Relaxed structures from a DFT study of interstitial H near the interface of amorphous SiO2 on β-Ga2O3(-201)

They can include metastable forms and reference structures, such as a clean host or a free molecule. Learned potentials proposed many of the starting structures, and made any amorphous part.

A periodic cell (Ga60HO156Si33, charge -1), relaxed in r2SCAN:
250
Lattice="10.5862 0 0 0.3246 10.5813 0 0 0 27.0751" pbc="T T T"
Ga 4.115 6.818 0.283
Ga 7.999 0.61 0.414
Ga 10.266 2.914 0.633
Ga 1.748 4.796 0.682
O 9.772 1.143 0.888
O 3.501 5.18 0.888
O 5.824 7.184 0.909
O 8.053 9.41 0.937
O 8.973 6.558 1.041
O 2.061 0.377 1.202
O 1.415 3.072 1.152
Ga 6.374 8.851 1.309
O 10.781 8.905 1.275
O 3.048 8.013 1.356
O 6.947 1.659 1.455
O 4.117 2.403 1.487
O 6.291 4.493 1.475
O 5.135 10.135 1.483
O 9.071 3.875 1.581
O 0.839 5.996 1.707
Ga 4.556 4.106 2.237
Ga 0.157 0.097 2.283
Ga 5.314 1.228 2.343
Ga 7.446 3.261 2.326
Ga 6.584 6.123 2.34
Ga 9.042 8.466 2.278
Ga 2.474 2.114 2.409
Ga 1.494 7.571 2.407
Ga 3.529 9.628 2.378
Ga 9.697 5.476 2.523
O 7.198 7.999 2.986
O 0.804 1.53 3.337
O 1.725 9.33 3.322
O 9.537 10.062 3.282
O 2.987 3.684 3.43
O 5.084 5.694 3.407
O 10.032 7.292 3.423
O 3.5 0.753 3.452
O 5.782 2.891 3.475
O 7.957 5.314 3.454
O 6.363 0.106 3.642
O 8.536 2.293 3.677
O 10.716 4.397 3.742
O 4.537 8.56 3.661
O 2.321 6.56 3.789
Ga 8.034 0.613 4.17
Ga 10.237 2.695 4.205
Ga 1.844 4.84 4.231
Ga 4.045 6.897 4.262
Ga 6.197 9.046 4.258
Ga 1.55 9.428 5.218
Ga 3.42 0.941 5.297
Ga 5.599 3.087 5.279
Ga 7.781 5.228 5.296
Ga 9.94 7.325 5.286
O 3.223 9.845 5.848
O 5.1 1.41 5.883
O 7.289 3.559 5.882
O 9.467 5.656 5.903
O 1.033 7.779 5.857
O 0.062 0.041 6.014
O 6.589 6.42 6.026
O 8.73 8.516 5.997
O 7.894 0.719 6.054
O 2.267 2.145 6.084
O 10.103 2.817 6.08
O 4.445 4.261 6.091
O 1.687 4.924 6.1
O 3.857 7.038 6.108
O 6.019 9.165 6.084
Ga 9.398 10.043 7.036
Ga 6.104 0.363 7.127
Ga 0.708 1.562 7.084
Ga 8.311 2.461 7.08
Ga 2.902 3.673 7.119
Ga 10.517 4.548 7.109
Ga 5.06 5.796 7.104
Ga 2.089 6.672 7.084
Ga 7.206 7.926 7.104
Ga 4.24 8.805 7.119
O 9.507 1.22 8.09
O 3.283 5.419 8.121
O 0.546 6.085 8.131
O 5.454 7.551 8.098
O 2.691 8.204 8.111
O 7.62 9.679 8.083
O 4.864 10.356 8.121
O 6.785 1.879 8.179
O 1.115 3.319 8.158
O 8.963 3.949 8.179
O 1.711 0.491 8.324
O 6.106 4.724 8.325
O 8.254 6.819 8.296
O 10.417 8.956 8.25
O 3.929 2.616 8.381
Ga 9.946 7.282 8.831
Ga 7.786 5.15 8.914
Ga 1.52 9.395 8.859
Ga 3.388 0.947 8.977
Ga 5.606 3.068 8.975
Ga 9.353 1.345 9.937
Ga 0.963 3.428 10.035
Ga 3.136 5.527 9.976
Ga 5.277 7.671 9.962
Ga 7.431 9.826 9.953
O 7 8.095 10.409
O 9.157 10.248 10.402
O 4.83 5.967 10.473
O 0.425 1.772 10.575
O 2.643 3.879 10.613
O 2.034 6.776 10.75
O 9.827 7.309 10.684
O 4.192 8.92 10.683
O 1.326 9.427 10.693
O 5.98 0.375 10.819
O 3.158 1.146 10.791
O 5.617 3.241 10.833
O 7.669 5.2 10.787
O 10.366 4.576 10.928
O 8.323 2.291 11.269
Ga 7.986 7.04 11.614
Ga 10.229 9.172 11.604
Ga 0.509 6.178 11.689
Ga 2.702 8.365 11.747
Ga 5.742 4.925 11.815
Ga 1.498 0.699 11.9
Ga 6.432 1.845 11.987
Ga 3.554 2.804 12.017
Ga 8.779 4.136 11.99
Ga 4.676 10.45 11.959
O 8.66 8.65 12.468
O 10.388 0.171 12.63
O 6.376 6.479 12.629
O 2.949 10.002 12.69
O 4.767 1.587 12.793
O 4.205 4.422 12.848
O 0.712 7.845 12.816
O 1.937 2.305 12.926
O 8.978 5.944 12.946
Ga 9.134 1.406 12.952
O 1.44 5.154 13.005
O 3.662 7.282 13.004
O 6.981 3.68 13.174
O 5.713 9.371 13.183
O 7.487 0.74 13.341
O 9.7 3.103 13.35
Ga 3.105 5.69 13.624
Ga 7.491 9.508 13.557
Ga 0.859 3.542 13.739
Ga 5.394 7.636 13.731
Si 8.423 6.565 14.428
O 7.394 7.84 14.529
Si 0.57 7.88 14.453
Si 6.994 3.85 14.839
O 0.874 9.395 14.875
O 9.79 7.22 15.037
O 1.673 6.858 15.061
O 7.806 5.241 15.162
O 0.745 4.196 15.443
O 4.847 7.225 15.41
O 7.664 2.528 15.511
O 5.504 3.966 15.508
O 9.27 0.377 15.613
O 3.151 5.155 15.651
Si 1.51 5.496 15.965
Si 0.505 10.41 16.077
O 1.159 1.116 16.296
Si 8.112 1.247 16.403
O 3.222 2.79 16.401
Si 4.18 4.085 16.415
Si 4.889 8.026 16.777
O 3.939 9.365 16.834
O 6.865 0.334 16.885
O 6.415 8.463 17.154
Si 2.133 1.982 17.293
O 0.586 9.441 17.349
O 0.957 5.919 17.389
O 8.931 1.734 17.694
O 4.468 4.562 17.939
O 4.262 7.13 17.999
Si 6.811 9.767 18.038
O 3.077 1.057 18.192
O 8.151 4.153 18.186
O 1.301 2.925 18.32
Si 3.841 10.102 18.293
O 9.159 6.423 18.715
Si 4.866 5.894 18.831
O 6.47 6.091 18.813
Si 10.775 6.261 18.788
O 5.39 10.098 18.835
Si 8.467 2.724 18.867
Si 0.995 9.187 18.904
O 8.062 9.539 19.003
Si 7.915 5.465 19.118
O 2.587 9.456 19.117
O 0.805 7.636 19.306
O 7.068 2.226 19.513
Si 0.641 3.412 19.733
O 10.506 10.092 19.683
O 0.553 5.026 19.753
O 9.732 2.797 19.875
O 4.278 5.88 20.342
Si 9.03 9.763 20.396
O 7.886 4.956 20.649
Si 6.807 1.579 20.991
O 1.49 3.003 21.028
O 7.768 0.328 21.093
O 5.252 1.142 21.14
O 8.946 8.321 21.181
O 3.212 10.343 21.734
H 10.006 10.138 21.776
O 7.278 2.723 22.043
Si 7.273 4.343 22.026
Si 4.355 5.582 21.962
Si 4.063 0.832 22.186
O 5.702 4.717 22.173
Si 2.256 3.333 22.416
O 2.992 4.777 22.369
O 3.42 2.251 22.567
O 0.894 8.697 22.606
Si 9.75 8.785 22.587
Si 2.099 9.753 22.84
O 4.483 6.869 22.951
O 8.224 4.918 23.183
O 1.119 0.542 23.388
O 9.349 7.369 23.459
O 4.733 0.3 23.56
O 8.953 9.836 23.64
O 1.226 3.125 23.688
Si 8.298 6.304 24.041
O 3.072 9.189 24.006
O 6.748 6.729 24.188
Si 0.737 1.728 24.378
Si 5.213 7.143 24.416
Si 4.395 9.892 24.639
O 9.739 1.564 24.665
Si 8.83 0.193 24.899
O 5.411 8.695 24.919
O 8.714 5.881 25.552
O 4.312 6.487 25.584
O 7.561 0.709 25.737
O 1.448 1.51 25.854
O 3.667 0.108 26.004
O 9.897 9.778 25.985
O 0.244 7.265 26.314
O 1.796 9.423 26.317
Si 2.183 0.265 26.622
O 10.696 4.666 26.704
Si 9.769 6.082 26.722
Si 0.362 8.821 26.683

A periodic cell (Ga60HO156Si33, charge +1), relaxed in r2SCAN:
250
Lattice="10.5862 0 0 0.3246 10.5813 0 0 0 27.0751" pbc="T T T"
Ga 7.995 0.598 0.38
Ga 4.106 6.832 0.39
Ga 10.27 2.887 0.672
Ga 1.768 4.757 0.712
O 9.793 1.101 0.824
O 3.524 5.151 0.839
O 5.845 7.189 0.894
O 8.05 9.398 0.89
O 8.981 6.552 1.045
O 1.431 3.03 1.146
O 2.081 0.317 1.212
O 10.78 8.901 1.246
O 6.94 1.652 1.402
O 3.018 8.016 1.366
Ga 6.382 8.856 1.364
O 4.118 2.38 1.48
O 6.304 4.482 1.458
O 5.123 10.122 1.489
O 9.069 3.877 1.564
O 0.827 5.997 1.66
Ga 4.577 4.081 2.237
Ga 0.157 0.077 2.289
Ga 5.32 1.213 2.342
Ga 7.45 3.24 2.312
Ga 6.601 6.107 2.335
Ga 9.044 8.459 2.265
Ga 2.486 2.1 2.431
Ga 1.468 7.55 2.449
Ga 3.53 9.616 2.428
Ga 9.7 5.465 2.548
O 7.216 7.994 2.978
O 0.798 1.521 3.314
O 1.716 9.316 3.328
O 9.53 10.05 3.253
O 2.997 3.68 3.412
O 5.082 5.688 3.371
O 10.064 7.292 3.408
O 3.499 0.742 3.463
O 5.793 2.875 3.459
O 7.967 5.314 3.452
O 6.379 0.081 3.611
O 8.55 2.268 3.637
O 4.562 8.528 3.65
O 0.153 4.372 3.715
O 2.337 6.523 3.769
Ga 8.04 0.601 4.172
Ga 10.238 2.681 4.21
Ga 1.858 4.814 4.252
Ga 4.055 6.872 4.273
Ga 6.21 9.037 4.276
Ga 1.55 9.425 5.235
Ga 3.423 0.936 5.316
Ga 5.602 3.082 5.274
Ga 7.782 5.229 5.303
Ga 9.944 7.325 5.288
O 1.043 7.765 5.842
O 3.232 9.831 5.836
O 5.111 1.401 5.866
O 7.297 3.55 5.856
O 9.478 5.648 5.88
O 0.057 0.044 6
O 7.895 0.717 6.042
O 6.582 6.424 6.007
O 8.725 8.517 5.974
O 2.263 2.147 6.071
O 10.101 2.815 6.072
O 4.442 4.26 6.072
O 1.686 4.916 6.103
O 3.855 7.031 6.105
O 6.02 9.166 6.087
Ga 9.395 10.043 7.031
Ga 6.103 0.364 7.129
Ga 0.707 1.563 7.084
Ga 8.309 2.461 7.074
Ga 2.903 3.669 7.122
Ga 10.515 4.547 7.112
Ga 5.059 5.792 7.103
Ga 2.089 6.668 7.089
Ga 7.205 7.925 7.104
Ga 4.239 8.802 7.126
O 9.507 1.219 8.078
O 3.284 5.414 8.116
O 0.544 6.083 8.126
O 5.454 7.548 8.091
O 2.688 8.201 8.108
O 7.625 9.679 8.074
O 4.862 10.357 8.114
O 6.787 1.878 8.169
O 1.112 3.314 8.155
O 8.96 3.95 8.167
O 10.418 8.953 8.235
O 1.713 0.488 8.313
O 6.109 4.72 8.31
O 8.257 6.815 8.279
O 3.931 2.611 8.37
Ga 9.945 7.283 8.825
Ga 7.784 5.15 8.907
Ga 1.517 9.395 8.855
Ga 3.386 0.945 8.976
Ga 5.606 3.066 8.967
Ga 9.351 1.347 9.922
Ga 7.431 9.827 9.946
Ga 0.96 3.427 10.033
Ga 3.133 5.529 9.971
Ga 5.273 7.676 9.956
O 6.998 8.097 10.398
O 9.156 10.254 10.4
O 4.828 5.971 10.466
O 0.417 1.773 10.578
O 2.639 3.882 10.611
O 9.824 7.314 10.677
O 4.187 8.928 10.672
O 1.32 9.43 10.688
O 5.978 0.374 10.81
O 3.152 1.15 10.787
O 5.618 3.242 10.822
O 7.665 5.205 10.779
O 2.031 6.775 10.754
O 10.362 4.58 10.921
O 8.32 2.295 11.256
Ga 7.985 7.045 11.6
Ga 10.225 9.178 11.599
Ga 0.497 6.185 11.681
Ga 2.697 8.376 11.732
Ga 5.747 4.928 11.796
Ga 1.493 0.702 11.9
Ga 4.668 10.457 11.95
Ga 6.425 1.845 11.97
Ga 3.552 2.802 12.006
Ga 8.778 4.142 11.979
O 8.655 8.653 12.461
O 10.387 0.168 12.645
O 6.378 6.48 12.625
O 2.943 10.006 12.687
O 4.766 1.591 12.787
O 4.209 4.42 12.837
O 0.704 7.863 12.819
Ga 9.13 1.413 12.91
O 1.936 2.309 12.927
O 8.979 5.956 12.94
O 1.42 5.162 13.011
O 3.658 7.292 12.991
O 6.984 3.698 13.159
O 5.702 9.382 13.178
O 7.486 0.756 13.343
O 9.689 3.107 13.346
Ga 7.482 9.522 13.53
Ga 3.099 5.69 13.563
Ga 0.848 3.54 13.73
Ga 5.39 7.643 13.704
Si 8.415 6.586 14.412
Si 0.563 7.888 14.45
O 7.383 7.859 14.527
Si 6.994 3.88 14.812
O 0.881 9.386 14.934
O 9.781 7.236 15.04
O 1.669 6.869 15.055
O 7.798 5.265 15.16
O 0.749 4.189 15.45
O 4.822 7.246 15.392
O 7.665 2.567 15.512
O 5.505 3.976 15.491
O 9.248 0.385 15.604
O 3.148 5.16 15.646
Si 1.511 5.502 15.937
Si 0.483 10.446 16.073
O 1.131 1.159 16.278
Si 8.102 1.275 16.365
O 3.237 2.786 16.415
Si 4.18 4.091 16.38
Si 4.84 8.054 16.741
O 3.891 9.394 16.826
O 6.844 0.377 16.875
O 6.364 8.5 17.141
Si 2.101 2.02 17.273
O 0.963 5.946 17.372
O 0.511 9.566 17.424
O 8.908 1.725 17.691
O 4.486 4.572 17.916
O 4.234 7.16 17.985
Si 6.737 9.821 17.98
O 2.981 1.071 18.22
O 8.104 4.167 18.158
O 1.283 2.979 18.309
Si 3.796 10.133 18.276
Si 10.768 6.292 18.742
O 9.144 6.454 18.689
Si 8.449 2.743 18.83
Si 4.874 5.915 18.756
O 6.47 6.147 18.787
O 5.351 10.164 18.814
Si 0.997 9.224 18.923
O 7.983 9.56 19
Si 7.903 5.49 19.066
O 2.588 9.443 19.142
O 0.749 7.678 19.302
O 7.068 2.231 19.526
Si 0.61 3.469 19.704
O 0.533 5.082 19.746
O 9.701 2.856 19.848
O 10.556 10.122 19.826
Si 9.001 9.829 20.236
O 4.319 5.887 20.308
O 7.875 5.013 20.621
Si 6.939 1.583 21.009
O 1.409 3.072 21.041
O 8.104 0.486 21.09
O 5.479 0.92 21.23
O 9.09 8.585 21.282
O 3.286 10.35 21.665
Si 4.394 5.521 21.873
Si 7.335 4.379 22.003
Si 4.137 0.85 22.118
O 7.279 2.769 22.055
O 3.56 2.341 22.196
O 5.777 4.832 22.241
Si 2.315 3.34 22.336
O 3.026 4.817 22.346
O 0.896 8.834 22.486
Si 9.828 8.691 22.725
Si 2.175 9.806 22.772
O 4.48 6.899 22.959
H 3.694 7.492 23.043
O 8.331 4.915 23.146
O 1.302 0.567 23.422
O 9.375 7.356 23.531
O 9.288 10.028 23.472
O 4.566 0.466 23.628
O 1.453 3.109 23.707
O 3.162 9.051 23.851
Si 8.363 6.216 24.105
O 6.796 6.635 24.172
Si 0.937 1.748 24.442
Si 5.363 7.18 24.538
Si 4.414 9.871 24.599
O 9.942 1.591 24.73
O 5.579 8.769 24.679
Si 8.997 0.241 24.887
O 7.681 0.732 25.648
O 8.754 5.827 25.595
O 4.35 6.648 25.622
O 1.681 1.5 25.867
O 9.896 9.665 25.883
O 4.04 10.461 26.042
O 1.779 9.418 26.245
O 0.268 7.228 26.291
Si 2.246 0.188 26.664
O 0.142 4.625 26.7
Si 0.374 8.784 26.676
Si 9.826 6.042 26.781

A periodic cell (Ga60HO156Si33, charge -1), relaxed in r2SCAN:
250
Lattice="10.5862 0 0 0.3246 10.5813 0 0 0 27.0751" pbc="T T T"
Ga 7.951 0.591 0.305
Ga 3.98 6.843 0.311
Ga 10.181 2.926 0.593
Ga 1.666 4.799 0.635
O 9.721 1.136 0.816
O 3.424 5.169 0.885
O 5.72 7.171 0.895
O 7.99 9.405 0.866
O 1.35 3.056 1.066
O 8.955 6.607 1.058
O 2.076 0.358 1.183
Ga 6.318 8.831 1.262
O 10.757 8.926 1.268
O 6.894 1.634 1.367
O 2.954 8.016 1.407
O 4.072 2.389 1.452
O 6.236 4.483 1.458
O 5.089 10.108 1.519
O 9.006 3.873 1.577
O 0.803 5.949 1.751
Ga 4.489 4.1 2.197
Ga 8.988 8.44 2.212
Ga 0.08 0.093 2.253
Ga 5.269 1.213 2.313
Ga 2.415 2.102 2.348
Ga 7.382 3.227 2.274
Ga 6.52 6.116 2.317
Ga 3.467 9.622 2.407
Ga 9.646 5.469 2.51
Ga 1.406 7.558 2.451
O 7.145 8.002 2.943
O 9.463 10.049 3.235
O 0.736 1.534 3.277
O 1.664 9.341 3.337
O 3.442 0.76 3.442
O 5.739 2.869 3.438
O 2.921 3.666 3.39
O 7.913 5.352 3.438
O 5.03 5.676 3.396
O 10.017 7.314 3.41
O 6.309 0.115 3.635
O 8.476 2.277 3.644
O 4.481 8.551 3.679
O 10.648 4.389 3.75
O 2.266 6.554 3.818
Ga 7.986 0.598 4.149
Ga 10.175 2.683 4.178
Ga 1.788 4.823 4.203
Ga 6.152 9.046 4.227
Ga 3.998 6.881 4.255
Ga 5.567 3.088 5.243
Ga 1.517 9.435 5.219
Ga 3.384 0.95 5.279
Ga 7.748 5.237 5.273
Ga 9.911 7.334 5.27
O 5.061 1.422 5.872
O 7.254 3.566 5.854
O 9.43 5.669 5.896
O 0.995 7.791 5.868
O 3.187 9.858 5.852
O 0.024 0.05 6.004
O 7.859 0.722 6.037
O 6.557 6.424 6.015
O 8.701 8.521 5.986
O 2.23 2.149 6.071
O 10.06 2.814 6.06
O 4.416 4.262 6.07
O 1.65 4.92 6.085
O 3.825 7.039 6.104
O 5.992 9.171 6.063
Ga 9.365 10.049 7.022
Ga 6.073 0.368 7.101
Ga 0.673 1.569 7.069
Ga 8.276 2.468 7.055
Ga 2.87 3.677 7.096
Ga 10.485 4.553 7.087
Ga 5.031 5.797 7.086
Ga 2.059 6.673 7.069
Ga 7.176 7.933 7.084
Ga 4.212 8.809 7.103
O 9.474 1.228 8.076
O 1.079 3.321 8.145
O 3.254 5.419 8.107
O 0.519 6.084 8.124
O 5.429 7.559 8.084
O 2.666 8.205 8.107
O 7.593 9.687 8.068
O 4.839 10.36 8.111
O 6.755 1.884 8.16
O 8.93 3.954 8.16
O 10.385 8.968 8.248
O 1.677 0.501 8.317
O 6.075 4.733 8.314
O 8.223 6.831 8.29
O 3.896 2.626 8.369
Ga 9.921 7.287 8.813
Ga 1.494 9.4 8.843
Ga 7.757 5.157 8.895
Ga 3.359 0.953 8.956
Ga 5.577 3.072 8.953
Ga 9.331 1.357 9.916
Ga 5.255 7.686 9.942
Ga 7.41 9.838 9.933
Ga 0.938 3.438 10.018
Ga 3.111 5.539 9.958
O 6.976 8.111 10.403
O 9.133 10.266 10.401
O 4.804 5.985 10.462
O 0.397 1.786 10.574
O 2.617 3.893 10.602
O 2.015 6.786 10.749
O 9.81 7.322 10.671
O 4.173 8.932 10.675
O 1.306 9.44 10.683
O 5.963 0.384 10.807
O 3.137 1.156 10.775
O 5.598 3.251 10.816
O 7.646 5.212 10.774
O 10.344 4.588 10.917
O 8.304 2.303 11.257
Ga 7.969 7.052 11.594
Ga 10.211 9.186 11.59
Ga 0.484 6.192 11.678
Ga 2.683 8.379 11.735
Ga 5.727 4.94 11.789
Ga 1.48 0.709 11.886
Ga 4.657 10.463 11.941
Ga 6.415 1.856 11.968
Ga 3.538 2.813 11.993
Ga 8.76 4.148 11.978
O 8.646 8.659 12.456
O 10.376 0.175 12.636
O 6.364 6.486 12.621
O 2.932 10.015 12.68
O 4.752 1.599 12.778
O 4.193 4.43 12.829
O 0.7 7.871 12.816
Ga 9.121 1.419 12.923
O 1.925 2.315 12.914
O 8.971 5.964 12.931
O 1.417 5.167 12.996
O 3.648 7.295 12.995
O 6.984 3.696 13.162
O 5.697 9.388 13.17
O 7.475 0.758 13.335
O 9.686 3.114 13.34
Ga 7.476 9.525 13.532
Ga 3.09 5.696 13.588
Ga 0.846 3.55 13.726
Ga 5.38 7.651 13.71
Si 8.417 6.589 14.41
Si 0.566 7.895 14.452
O 7.385 7.861 14.518
Si 7.003 3.875 14.822
O 0.881 9.391 14.931
O 1.668 6.865 15.046
O 9.782 7.241 15.031
O 7.813 5.263 15.151
O 0.755 4.201 15.438
O 4.843 7.271 15.401
O 7.67 2.557 15.514
O 5.514 3.994 15.486
O 9.268 0.399 15.608
O 3.157 5.171 15.636
Si 1.518 5.505 15.952
Si 0.503 10.451 16.088
O 1.168 1.155 16.263
Si 8.13 1.284 16.4
O 3.261 2.795 16.38
Si 4.195 4.108 16.394
Si 4.883 8.062 16.768
O 3.932 9.4 16.846
O 6.882 0.382 16.919
O 6.408 8.516 17.157
Si 2.142 2.02 17.261
O 0.976 5.944 17.378
O 0.544 9.565 17.426
O 8.963 1.744 17.694
O 4.486 4.588 17.918
O 4.277 7.158 17.984
Si 6.777 9.821 18.035
O 3.041 1.082 18.194
O 8.15 4.149 18.161
O 1.326 2.99 18.272
Si 3.829 10.138 18.302
O 9.182 6.424 18.704
Si 4.886 5.919 18.81
O 6.494 6.111 18.788
Si 0.215 6.276 18.779
O 5.379 10.159 18.844
Si 8.516 2.745 18.868
Si 1.012 9.23 18.946
Si 7.931 5.463 19.094
O 2.601 9.475 19.148
O 8.011 9.556 19.053
O 0.786 7.676 19.288
O 7.162 2.206 19.574
Si 0.703 3.445 19.714
O 9.793 2.84 19.85
O 0.616 5.061 19.755
O 10.565 10.134 19.815
O 4.291 5.934 20.31
Si 9.037 9.8 20.31
O 7.941 4.958 20.616
O 1.558 2.97 20.979
Si 7.025 1.607 21.089
O 8.14 0.455 21.162
O 5.541 0.998 21.277
O 9.182 8.534 21.293
O 3.42 10.307 21.706
Si 4.394 5.568 21.917
Si 7.324 4.412 22.03
O 5.726 4.669 22.032
O 7.436 2.785 22.107
Si 4.248 0.793 22.225
Si 2.372 3.286 22.348
O 3.039 4.748 22.286
O 3.583 2.238 22.424
O 1.013 8.808 22.387
Si 9.972 8.554 22.742
Si 2.252 9.778 22.769
O 4.488 6.8 22.958
O 8.194 5.11 23.153
O 1.261 0.572 23.281
H 7.449 7.685 23.353
O 9.424 9.937 23.473
O 9.668 7.231 23.556
O 4.779 0.292 23.667
O 1.403 3.1 23.66
Si 8.04 6.503 24.044
O 3.121 9.164 23.981
Si 0.95 1.704 24.363
Si 5.09 6.949 24.512
O 6.416 6.092 24.631
Si 4.486 9.753 24.65
O 9.973 1.54 24.755
O 5.498 8.531 24.815
Si 9.035 0.176 24.851
O 7.689 0.682 25.576
O 8.625 6.182 25.565
O 3.918 6.651 25.599
O 1.749 1.461 25.771
O 9.897 9.661 25.944
O 4.122 10.445 26.084
O 1.809 9.418 26.291
O 0.335 7.22 26.395
Si 2.305 0.189 26.623
O 10.572 4.685 26.683
Si 9.711 6.146 26.689
Si 0.405 8.788 26.69
